Simulation summary

Task: estimate the vdW-DF2 result for 3-hexyne adsorbed on bare Ru(0001) (coverage 0.99 per nm², intact).
Answer: closest bonding distance of adsorbate C to surface Ru 2.13 angstrom